Within hybrid DFT (HSE06), a random alloy of Cu3AsS2Se2 (I-42m) is found to have a theoretical E_gap of 0.22 eV.
Within DFT (r2SCAN), the (110) face of α-molybdenum disilicide (I4/mmm, No. 139) (outermost layer MoSi2, subsurface MoSi2) is found to have a change in distance of the outermost Mo atoms from the slab midplane on relaxation of -0.09 angstrom and a change in distance of the outermost Si atoms from the slab midplane on relaxation of -0.01 angstrom.
A C_As center in trigonal CaMg2As2 (P-3m1, No. 164) was studied in r2SCAN with HSE06 band edges (remark: further charges may be stable), where its acceptor ionization energy (0/1-) equals 0.34 eV and its E_CBM - E(0/1-) equals 1.56 eV.
Within r2SCAN+rVV10, the (101) face of tetragonal ordered Mg0.5Zn0.5Se (I-42d, No. 122) (outermost layer a half layer of Se, subsurface Mg) is found to have a change in distance of the outermost Se atoms from the slab midplane on relaxation of 0.10 angstrom.
A Ca_i center in monoclinic dicalcium hexaborate (Ca2B6O11) (P2_1/c, No. 14) was studied in r2SCAN with HSE06 band edges, where its E(2+/1+) - E_VBM equals 4.88 eV, its E_CBM - E(2+/1+) equals 2.64 eV, its E(1+/0) - E_VBM equals 5.55 eV and its donor ionization energy (1+/0) equals 1.97 eV.
A Li_i center in cubic potassium telluride (K2Te) (Fm-3m, No. 225) (Δμ at the growth limit of lowest defect ΔHf) was studied in r2SCAN+rVV10 with HSE06 band edges (remark: further charges may be stable), where its defect formation energy at the valence band maximum (q = +1) equals -1.34 eV and its defect formation energy at the valence band maximum (q = -1) equals 4.99 eV.
Within r2SCAN+rVV10, the (100) face of monoclinic CaYAuTe3 (P2_1/m, No. 11) (outermost layer Te, subsurface Au, from the bulk band edges) is found to have a valence band maximum below the vacuum level of 5.51 eV.
A V_O center in monoclinic TeSeO4 (Cc, No. 9) (Wyckoff 4a (0.5, 0.25, 0.82), at the chemical potential limit that most favors the defect) was studied in r2SCAN with HSE06 band edges, where its midgap formation energy equals 1.13 eV.
Within DFT (r2SCAN), the (100) surface of Tm2Au2In (P4/mbm) (ending in half a plane of In over Au) is found to have a surface energy σ of 1.27 J/m^2.
A neutral Se vacancy in PtSe2 (R-3m) (site 6c at 0 0 0.21, Se-rich) was studied in r2SCAN+rVV10, where its E_f equals 2.15 eV.
A V_Se center in trigonal ordered CdSe0.5S0.5 (P3m1, No. 156) (Δμ at the growth limit of lowest defect ΔHf) was studied in r2SCAN+rVV10 with HSE06 band edges (remark: further charges may be stable), where its midgap formation energy equals 1.06 eV.
The (0001) surface of BaAlGe (P-6m2) (ending in half a plane of Ba over AlGe) was studied in DFT (r2SCAN), where its change in distance of the outermost Ba atoms from the slab midplane on relaxation equals -0.20 angstrom.
Within r2SCAN+rVV10, a random alloy of Pb0.636Mg0.364S (Fm-3m) is found to have a heat of mixing of 72.3 meV per atom, an interaction parameter Ω of 0.625 eV per shared site, a density of 6.14 g/cm3 and a departure of the cell volume from Vegard's law (positive if larger) of 2.5 %.
The (001) face of orthorhombic La2Mg4RhIr (Amm2, No. 38) (outermost layer a half layer of La, subsurface 2 Mg) was studied in DFT (r2SCAN), where its vacuum work function equals 3.02 eV.
Interstitial H in Zn2TeSe (P-4m2) (in the growth that favours it most) was studied in r2SCAN+rVV10 with HSE06 band edges, where its midgap formation energy equals 2.02 eV.
Within r2SCAN+rVV10, the (010) face of monoclinic Cs2Hg3I8·H2O (Cm, No. 8) (outermost layer HgI, subsurface I) is found to have a surface energy σ of 0.20 J/m^2.
Within r2SCAN+rVV10, hole self-trapping in hexagonal cadmium sulfide (CdS) (P6_3mc, No. 186) (remark: no self-trapped carrier was found) is found to have a self-trapping energy EST of 0.00 eV.
Within r2SCAN+rVV10 with HSE06 band edges, Cd on Te's site in CdTe (P6422) (remark: further charges may be stable; From another starting structure this defect rearranged the whole cell, so a lower form exists, its energies are upper limits, and its levels may be wrong) is found to have an E(2+/0) - E_VBM of 0.67 eV and an E_CBM - E(2+/0) of 0.25 eV.
Within hybrid DFT (HSE06), the H_i–Y_Ti complex in anatase titanium dioxide (remark: shallow levels aren't counted) is found to have a maximum stable defect charge q of 1 e and a lower limit of the stable charge-state range of 0 e.
Within r2SCAN with HSE06 band edges, a H_i center in rhombohedral Sr3ZnPdO6 (R-3c, No. 167) is found to have an E(1+/0) - E_VBM of 2.47 eV, a donor ionization energy (1+/0) of 1.36 eV, an acceptor ionization energy (0/1-) of 3.00 eV and an E_CBM - E(0/1-) of 0.83 eV.
Within r2SCAN with HSE06 band edges, a Te_i center in trigonal BaGeTeO6 (P312, No. 149) is found to have an E(1+/0) - E_VBM of 3.27 eV and a donor ionization energy (1+/0) of 1.76 eV.
The (101) face of tetragonal Hf2NbIn (P4/mmm, No. 123) (outermost layer a half layer of Nb, subsurface Hf) was studied in DFT (r2SCAN), where its mean tensile surface stress (τ11 + τ22)/2 equals 1.1 N/m.
A V_Hf^{0} center in hexagonal Hf5GaSb3 (P6_3/mcm, No. 193) (Wyckoff 4d, x = 1/3, y = 2/3, z = 0, hafnium-rich growth) was studied in DFT (r2SCAN), where its E_f equals 1.27 eV.
The (10-11) face of hexagonal Na3Sr3GaP4 (P6_3mc, No. 186) (outermost layer Na, subsurface Na and Sr and, on the other side, outermost layer P, subsurface Na2Sr3P, P and P) was studied in r2SCAN+rVV10, where its γ_avg equals 0.86 J/m^2 and its average of the principal surface stresses (mean of both faces, tension positive) equals 0.3 N/m.
Within DFT (r2SCAN), the (100) face of tetragonal bismuth copper oxyselenide (BiCuOSe) (P4/nmm, No. 129) (outermost layer BiCuOSe, subsurface BiCuOSe) is found to have a theoretical surface band gap of 0.56 eV.
IrSbTe (P213) was studied in r2SCAN with HSE06 band edges, where its Fermi-level limit for hole doping measured upward from the top of the valence band equals 0.24 eV and its n-type Fermi-level limit below the conduction band edge equals -0.18 eV.
Within r2SCAN+rVV10 with HSE06 band edges, a Cl_Se center in beta-gallium selenide is found to have an E(1+/1-) - E_VBM of 1.18 eV and an E_CBM - E(1+/1-) of 0.70 eV.
Within DFT (r2SCAN), a random solid solution of ZrHfVSi (Zr content 25%) (P4/nmm, No. 129) is found to have a formation energy of -0.79 eV atom⁻¹.
The (001) face of orthorhombic BaIrIn2 (Cmcm, No. 63) (outermost layer In, subsurface BaIr) was studied in DFT (r2SCAN), where its vacuum work function equals 3.61 eV.
Within DFT (r2SCAN), a random solid solution of Sc0.75Mn0.25S (Fm-3m, No. 225) is found to have a V/N of 17.6 Å³/atom.
Within DFT (r2SCAN), the (201) face of orthorhombic Ba4MnGa2S6F4 (Cmce, No. 64) (outermost layer S, subsurface Ga, from the bulk band edges) is found to have a valence band maximum below the vacuum level of 4.63 eV.
Within r2SCAN+rVV10, the (101) face of tetragonal AgAl5Se8 (P-42m, No. 111) (outermost layer Se, subsurface Se and 2 Al, from the bulk band edges) is found to have a valence band maximum below the vacuum level of 5.74 eV.